Simulation summary

With DFT-PBEsol, we obtain for Ta$_{2}$Mg$_{2}$O$_{7}$ (C2/m) a static dielectric constant ε$_{0}$ of 14.0.

Calculations on BiIn$_{2}$LaTe$_{4}$ (P2/m) with DFT-r2SCAN yield a cell length a of 7.973 Å, a b of 4.591 Å, a lattice constant c of 8.277 Å, a D$_{calc}$ of 6.294 g/cc, an avg. NN distance r$_{NN}$ of 3.252 Å and a β angle of the conventional unit cell of 108.7 deg.

Calculations on Zn$_{2}$AcPN$_{4}$ (I$\bar{4}$2m) with PBEsol+SOC yield an orientationally averaged effective hole mass (harmonic average) of 0.759 m0.

With HISS, we obtain for Zn$_{2}$Rb$_{2}$OSe$_{2}$ (C2/m) an isotropic aggregate V$_{S}$ of 2.028 km s⁻¹ and a Θ$_{D}$ (elastic) of 232.2 K.

With DFT-PBEsol, we obtain for CuNi (Pm$\bar{3}$m) a DOS near E$_{F}$ (about ±0.2 eV) of 1.753 states/eV per atom, a mean Fermi speed of 1.787 10⁵ m/s, a spin polarization near E$_{F}$ of -29.77 % and a highest spin moment of any atom of 0.126 μ_B.

Calculations on Ca$_{4}$GeS$_{5}$ (I4) (at p = 2 GPa) with DFT-PBEsol (remark: without LO-TO splitting) yield a highest-frequency Γ mode without LO–TO splitting of 274 cm^-1.

With DFT-HSE06, we obtain for Zn$_{2}$NbHf (Fm$\bar{3}$m) a formation energy from the elements of -0.01 eV atom⁻¹.

With DFT-PBEsol, we obtain for Fe3Al (Fm-3m) (+2% biaxial strain in the (001) plane, other dimensions held) (remark: without LO-TO splitting) a highest-frequency Γ mode without LO–TO splitting of 348 cm^-1.

Calculations on Sc4AgAl3 (I4/mmm) with PET-OMat-S (machine-learned potential) (remark: doubtful: it relaxed to a cell whose proportions differ from the given one's by over 8%) yield an elastic constant C$_{44}$ of 74.00 GPa, a ν (Hill average) of 0.299, a polycrystalline longitudinal elastic wave velocity v$_{l}$ of 5.633 km s⁻¹, an isotropic aggregate V$_{S}$ of 3.017 km s⁻¹ and a Θ$_{D}$ (elastic) of 371.0 K.

With TPSSh, we obtain for zinc-blende cadmium(II) oxide (at p = 12 GPa) a theoretical minimum direct band gap of 0.426 eV. Measurements on CdO (Fm-3m) find a smallest direct gap of 2.29 eV (polycrystal, Burstein-shifted, degenerate n-type, 0.9-1.6e20 electrons per cm3, photocurrent quantum-yield spectra).

Calculations on ordered Mg$_{0.25}$Zn$_{0.75}$S$_{0.75}$Te$_{0.25}$ (Pmn2$_{1}$) with DFT-HSE06 (remark: without LO-TO splitting) yield a highest-frequency Γ mode without LO–TO splitting of 345 cm^-1.

With HSE06+D3(BJ), we obtain for WTaSe$_{3}$S (Pm) ((001)-plane biaxial strain: +1.5%, cell clamped out of plane) (remark: doubtful: the cells may differ in a second way, such as a distortion that only some of them made, so their differences needn't come from the stated change) a DOS near E$_{F}$ (about ±0.2 eV) of 0.349 states/eV per atom and an E$_{strain}$ of 6.212 meV atom⁻¹.